Calculated properties

Crystal & Case & Method & Remark & net growth per cycle of molybdenum at a deposition temperature of 200 °C [atoms/nm²] & net growth per cycle of molybdenum at a deposition temperature of 300 °C [atoms/nm²] & net growth per cycle of molybdenum at a deposition temperature of 400 °C [atoms/nm²] \\
\hline
thermal atomic layer deposition of Mo on Mo(110) from MoBr₄ and H₂, with MoBr₄ dosed first & doses: 10 Pa for 2 s then 100 Pa for 10 s, with 5 s purges & a mean-field microkinetic model on rev-vdW-DF2 (worse than guessing on published processes) & this model missed its lab check; no growth of Mo; that may be false, as this functional puts deposition too far uphill & 0.00 & 0.00 & 0.055 \\